Computed values

| crystal | symmetry | case | expt. | functional | remark | result |
|---|---|---|---|---|---|---|
| SnSiGe2 | Pmn21, no. 31 | - | - | DFT-PBEsol | - | V/N 24.6 Å³/atom |
| Zr3PdZn2 | P4mm, no. 99 | - | - | DFT (LDA) | - | theoretical electronic band gap 0.00 eV |
| WTaGeSi3 | Amm2 | - | - | DFT-r2SCAN | - | E_f -0.24 eV/atom |
| Fe2NiB2 | P2/m, no. 10 | - | - | DFT-r2SCAN | - | lattice parameter along the a axis 2.922 angstrom; lattice constant b 2.927 angstrom; lattice parameter c 5.354 angstrom; theoretical density 7.236 g/cm3; mean nearest-neighbour distance 1.986 angstrom; average distance d_avg from Ni to the 2 nearest atoms 2.073 angstrom |
| Ba2Ta2O7 | Imma, no. 74 | - | - | DFT-HSE06 | - | theoretical electronic band gap 4.54 eV |
| GeH3Cl | Cmc21, no. 36 | at 1.5 GPa | - | PET-OMat-S+D3(BJ) (machine-learned potential) | - | lowest Γ-point phonon frequency excluding acoustic modes (imaginary reported as negative) 50.93 1/cm |
| PbSn4Te5 | R-3m, no. 166 | - | - | BLYP | - | E_f -0.30 eV/atom |
| WNbSi4 | P4/nmm | - | - | DFT-HSE06 | - | theoretical electronic band gap 0.00 eV |
| Pd2Ag3 | R-3m, no. 166 | - | - | r2SCAN+rVV10 | - | density of states within about 0.2 eV of the Fermi energy 0.405 states/eV per atom |
| zinc-blende ZnS | F-43m | +0.8% biaxial strain in the (110) plane | - | Stillinger-Weber (force field) | - | E_strain 0.756 meV/atom; average in-plane stress (tensile positive) 0.775 GPa |
| AuPS2 | Pm, no. 6 | +2% biaxial strain parallel to (100), zero out-of-plane strain | - | PET-MAD-S 1.6+D3(BJ) (machine-learned potential) | without LO-TO splitting | ω_max(Γ) 552 1/cm |
| SnSi2 | I-4m2, no. 119 | at 2 GPa | - | WC | - | theoretical electronic band gap 0.15 eV |
| CaCuZnAl | R3m, no. 160 | - | - | DFT-r2SCAN | - | ab-plane electron-phonon resistivity at 300 K 9.284 uOhm cm; phonon-limited resistivity along the c axis at 300 K 37.22 uOhm cm; λep 0.396; electronic mean free path ℓ at 300 K 11.63 nm |
| MoRuIrO6 | P3m1, no. 156 | +1% (0001) biaxial strain | - | DFT-PBEsol | - | density of states within about 0.2 eV of the Fermi energy 0.274 states/eV per atom; spin polarization P close to the Fermi level -1.66 %; largest single-site spin moment (m_max) 1.239 Bohr magnetons; E_strain 3.093 meV/atom; average in-plane stress (tensile positive) 5.181 GPa |
| In3Ga2As4Sb | R3m, no. 160 | +2% (0001) biaxial strain | - | DFT-r2SCAN | - | theoretical electronic band gap 0.00 eV |
| LaPdPt4 | Cmmm | - | - | DFT-PBEsol | - | lowest Γ-point phonon frequency excluding acoustic modes (imaginary reported as negative) 46.55 1/cm |
| B20 MnSi | P213 | - | density 5.85 g/cm³ (cubic, theoretical density), a = 4.548 Å (B20 (FeSi type)) | DFT-r2SCAN | - | theoretical density 5.830 g/cm3; mean nearest-neighbour distance 2.319 angstrom; lattice parameter along the a axis 4.556 angstrom; average Mn-site bond length (13 nearest neighbors) 2.607 angstrom |
| CaRu2Ge2 | I4/mmm, no. 139 | - | - | DFT-HSE06 | - | E_f -0.61 eV/atom |
| Hf2ZrC2N | I4mm | - | - | DFT-PBEsol | - | lattice parameter along the a axis 3.248 angstrom; lattice parameter c 13.80 angstrom; theoretical density 11.10 g/cm3; mean nearest-neighbour distance 2.278 angstrom |
| InBiO4 | P2/c, no. 13 | +1.5% (001) biaxial strain | - | DFT-r2SCAN | doubtful: the gap is so narrow that the bands may be crossed or inverted | theoretical electronic band gap 0.12 eV |
| Ba2Sc2Ag2Te5Se | Amm2, no. 38 | - | - | DFT-r2SCAN | - | CBM effective mass 0.64 m_e |
| SnCGeSi5 | Pmm2, no. 25 | shear strain of +4.5% between the [001] and [010] directions | - | DFT-r2SCAN | - | density of states within about 0.2 eV of the Fermi energy 0.063 states/eV per atom; E_strain 9.050 meV/atom; shear stress 3.366 GPa |
| PbSe2 | I4/mcm | +0.75% biaxial strain in the (001) plane | - | GFN1-xTB (tight binding) | - | lowest Γ-point phonon frequency excluding acoustic modes (imaginary reported as negative) 42.38 1/cm |
| TaMnS4 | P2/m | - | - | v2-sregTM | - | net magnetization 0.59 μB per atom |
| Sr3Sc2O5S | P4/mmm | +2.25% biaxial strain in the (001) plane | - | DFT-r2SCAN | - | lattice strain perpendicular to the (001) planes -1.882 % |
| In5N3As2 | C2, no. 5 | - | - | DFT-PBEsol | - | V/N 19.6 Å³/atom |
| Ba6SrMg2Ca3 | Imm2 | - | - | DFT-PBEsol | - | density of states within about 0.4 eV of the Fermi energy 1.286 states/eV per atom; G_Hill 7.23 GPa; Young's modulus E in the Hill approximation 18.23 GPa; ω_max(Γ) of the simulation cell 132.4 1/cm; mixing enthalpy with respect to F-43m Ba2SrCa and F-43m Ba2MgCa 20.78 meV/atom; ν (Hill average) 0.261 |
| Pt5Au | P-62m, no. 189 | - | - | DFT-PBEsol | doubtful | in-plane Drude plasma frequency 5.931 eV |
| In2SeS | P2/m, no. 10 | - | - | DFT-HSE06 | without LO-TO splitting | ω_max(Γ) 321 1/cm |
| Pd3Ge | I4/mcm, no. 140 | - | - | SevenNet-0 (machine-learned potential) | - | E_f -0.43 eV/atom |
| La3Ga2 | I4/mmm, no. 139 | - | - | DFT-PBEsol | - | E_f -0.43 eV/atom |
| CaFI | P4/nmm | - | - | AK13 | - | CBM effective mass 0.98 m_e |